Within DFT-HSE06, Ag2Mg2TeO6 in C2/m is found to have a computed min. direct gap of 2.82 eV.
Within phonons at Γ and the response to a field (r2SCAN), MgZnO2 in Pna21, orthorhombic (temperature: 900, bands: hse06, carriers: electrons, doping: 19) is found to have a relative permittivity ε_r (static, AMSET input) of 7.0 and an effective polar-optical-phonon (POP) energy of 76 meV.
Ba3Ge2N2 in P21/m, monoclinic was studied in r2SCAN+rVV10, where its ρ_0λ equals 56.1 10⁻¹⁶ Ω m², its ρλ figure of merit along the optimum axis equals 19.7 10⁻¹⁶ Ω m² and its current spin polarization P (majority minus minority) equals 0.00 %.
orthorhombic copper zinc germanium sulfide was studied in DFT-HSE06, where its E_f equals -0.58 eV atom⁻¹.
Within r2SCAN, with independent particles, Hf3Zr in P63/mmc is found to have a film extinction coefficient at 193 nm of 2.08, an index of refraction of the film at 193 nm of 1.30 and a layer thickness d (OD = 3, λ = 193 nm) of 53 nm.
CuZnW2O8 in P-1, triclinic was studied in r2SCAN+U with independent particles and r2SCAN+U's gap, at long wavelengths, where its independent-particle birefringence Δn in the long-wavelength limit equals 0.235 and its index of refraction n(λ → ∞) at the independent-particle level equals 2.44.
Within DFT-r2SCAN, CaPb6Sn2 in Immm, orthorhombic is found to have a net magnetization of 0.00 μB/atom.
ErNiSn4 in Cmmm, orthorhombic was studied in DFT-r2SCAN (remark: 4f levels left out), where its computed band gap E_g equals 0.00 eV.
perovskite calcium titanate in Pnma, orthorhombic was studied in DD-r2SCANH, where its computed band gap E_g equals 4.34 eV. In experiments on it, the band gap is 3.5 eV (approximate value).
Within DFT-HSE06, geikielite (MgTiO3) in R-3 is found to have a computed min. direct gap of 5.30 eV. Experiment gives it a band gap of 3.7 eV (298 K).
Within DD-r2SCANH with spin-orbit coupling, Hf3Ni3Sb4 in I-43d, cubic is found to have an E_g^dir − E_g (DD-r2SCANH) of 0.19 eV.
K2BaO2 in P-3m1, trigonal was studied in DFT-r2SCAN, where its E_f equals -1.76 eV atom⁻¹.